DFT results

Compound & Symmetry & Theory & Result \\
\hline
MnInAlF$_6$ & P312, trigonal & r2SCAN+U & formation energy -3.08 eV per atom \\
Tl$_2$H$_2$S & C2/m, monoclinic & r2SCAN+rVV10 & energy above hull (E$_{hull}$) 49 meV atom⁻¹; cohesive energy (E$_{coh}$) 2.69 eV per atom; crystal density 5.56 g/cm^3; heat of formation with spin-orbit effects included -0.160 eV per atom \\
LaGeBi & Cmcm, orthorhombic & r2SCAN+rVV10 & formation energy -0.84 eV per atom \\
HgIr$_2$O$_6$ & C2/m, monoclinic & r²SCAN & calculated E$_g$^dir 0.24 eV; calculated band gap with SOC 0.00 eV \\